Simulation summary

monoclinic FeTe$_3$V (P2$_1$/m, No. 11) by r²SCAN+rVV10 → density 6.29 g/cm^3, decomposition energy (negative if stable) 65 meV/atom, cohesive energy 3.78 eV per atom, total DOS at the Fermi energy 0.18 per eV per atom
triclinic AgFe$_2$Mo$_3$O$_{12}$ (P$\bar{1}$, No. 2) by r²SCAN+U → density 4.52 g/cm^3, decomposition energy (negative if stable) 19 meV/atom
monoclinic Ca$_5$O$_6$Sr (C2/m, No. 12) by r²SCAN → density 3.71 g/cm^3, decomposition energy (negative if stable) 19 meV/atom, cohesive energy 5.59 eV per atom
orthorhombic AsCTi$_3$ (Cmcm, No. 63) by r²SCAN → density 5.59 g/cm^3, decomposition energy (negative if stable) -44 meV/atom, cohesive energy 5.94 eV per atom, total DOS at the Fermi energy 0.46 per eV per atom
kaolinite (Al$_2$H$_4$O$_9$Si$_2$) by r²SCAN+rVV10 → density 2.65 g/cm^3, decomposition energy (negative if stable) 10 meV/atom, cohesive energy 5.53 eV per atom [experiment: density 2.6 g/cm³ (kaolinite, 298 K)]
monoclinic Li$_2$Mn$_3$O$_8$Ti (C2/m, No. 12) by r²SCAN+U → density 4.07 g/cm^3, decomposition energy (negative if stable) 18 meV/atom
MgZnTi2O6 (R3) by r²SCAN → density 4.55 g/cm^3, decomposition energy (negative if stable) 4 meV/atom, cohesive energy 5.91 eV per atom
orthorhombic Bi$_4$SrTh$_3$ (Cmmm, No. 65) by r²SCAN → density 9.55 g/cm^3, decomposition energy (negative if stable) 0 meV/atom, cohesive energy 4.48 eV per atom, total DOS at the Fermi energy 0.48 per eV per atom
orthorhombic CuHfNaSe$_3$ (Pnma, No. 62) by r²SCAN → density 6.27 g/cm^3, decomposition energy (negative if stable) -21 meV/atom, cohesive energy 4.40 eV per atom
orthorhombic O$_{13}$P$_4$Y$_2$ (C222$_1$, No. 20) by r²SCAN → density 3.23 g/cm^3, decomposition energy (negative if stable) 7 meV/atom, cohesive energy 6.00 eV per atom
triclinic C$_{16}$H$_{15}$N$_3$ (P$\bar{1}$, No. 2) by r²SCAN+D4 → density 1.37 g/cm^3, decomposition energy (negative if stable) 171 meV/atom
PdCu3Au4 (P4/mmm) by r²SCAN → density 15.08 g/cm^3, decomposition energy (negative if stable) 9 meV/atom, cohesive energy 3.74 eV per atom, total DOS at the Fermi energy 0.29 per eV per atom